compound & space group & system & method & remark & substitutional energy [eV] \\
\hline
TaNb2C3 & P2/m & substitutional tungsten impurity at the tantalum site, sublattice concentration 1/4 & PBEsol & - & 1.63 \\
GaB3As3Sb & Pmm2 & substitutional germanium impurity at the boron site (site 2 of 3), sublattice concentration 1/12 & PET-MAD-S 1.6 (machine-learned potential) & - & 0.50 \\
ThSc3As4 & Pm-3m & substitutional lanthanum impurity at the thorium site, sublattice concentration 1/4 & rev-vdW-DF2 & doubtful: it includes the strain energy of another functional's geometry & -0.12 \\
vacancy-ordered double perovskite rubidium hexabromostannate(IV) & Fm-3m & substitutional potassium impurity at the rubidium site, sublattice concentration 1/8 & r2SCAN & - & 0.22 \\
Si6C5Ge & Pmm2 & substitutional indium impurity at the silicon site (site 1 of 4), sublattice concentration 1/24 & r2SCAN & - & 1.57 \\
Al2O3 (aluminum(III) oxide) & R3m & substitutional nitrogen impurity at the oxygen site (site 2 of 3), sublattice concentration 1/21 & MACE-MPA-0 (machine-learned potential) & doubtful & 4.87 \\
BC2N & Pmm2 & substitutional selenium impurity at the boron site, sublattice concentration 1/8 & PBEsol & - & 12.61 \\
Mg3Zn2O5 & I4/mmm & substitutional cadmium impurity at the magnesium site (site 1 of 2), sublattice concentration 1/15 & PBEsol & - & 3.99 \\
In4P3As & P1 & substitutional lead impurity at the indium site (site 1 of 4), sublattice concentration 1/16 & SevenNet-l3i5 (machine-learned potential) & - & 0.83 \\
TlAlF4 (thallium tetrafluoroaluminate) & I4/mcm & substitutional zinc impurity at the aluminum site, sublattice concentration 1/4 & RPBE & - & 6.58 \\
InGaTe2 & R-3m & substitutional tin impurity at the gallium site, sublattice concentration 1/7 & r2SCAN & - & 0.07 \\
A15 Nb3Sn & Pm-3n & Bi substituting for Sn, 1 in 8 & PBE & doubtful: it includes the strain energy of another functional's geometry & 0.78 \\
Hf5C2N3 & C2/m & S substituting for N (site 1 of 2), 1 in 9 & PBEsol & doubtful: it includes the strain energy of another functional's geometry & 2.60 \\
Al8Se7S & Cm & substitutional silicon impurity at the aluminum site (site 8 of 8), sublattice concentration 1/16 & LDA & doubtful: it includes the strain energy of another functional's geometry & 1.82 \\
AgAuY2O4 & P-6m2 & substitutional tin impurity at the yttrium site, sublattice concentration 1/8 & r2SCAN & - & 6.70 \\
CoNi2Al3 & P-3m1 & substitutional tin impurity at the aluminum site (next to 2 Co and 6 Ni), sublattice concentration 1/18 & optB88-vdW & doubtful: it includes the strain energy of another functional's geometry & 1.75 \\
B2 ScAl & Pm-3m & substitutional tantalum impurity at the scandium site, sublattice concentration 1/16 & r2SCAN & - & 1.49 \\
TaAs (tantalum monoarsenide) & I4_1md & substitutional antimony impurity at the arsenic site, sublattice concentration 1/18 & optB88-vdW & doubtful: it includes the strain energy of another functional's geometry & 1.83 \\
In7Te10 & R32 & Sb substituting for Te (site 2 of 5), 1 in 20 & PET-OMat-S (machine-learned potential) & - & 0.22 \\
Ti2SeS & Pmm2 & substitutional phosphorus impurity at the sulfur site, +1.2% biaxial strain in the (010) plane ({11-20} of the parent hexagonal lattice), 1 in 8 substituted & PBE & doubtful: it includes the strain energy of another functional's geometry & 0.79 \\
Mg2ZnO3 & C2/c & In substituting for Zn, 1 in 6 & PBE & - & 2.10 \\
InAlN2 & P3m1 & substitutional gallium impurity at the indium site (site 3 of 3), sublattice concentration 1/9 & r2SCAN & - & -1.53 \\
MoVS4 & P-6m2 & As substituting for S (next to 3 Mo), 1 in 16 & PBE+D3(BJ) & - & 1.94 \\
SnSi5C6 & Cm & substitutional boron impurity at the silicon site (site 3 of 5), sublattice concentration 1/10 & revTPSS & doubtful: it includes the strain energy of another functional's geometry & 2.16 \\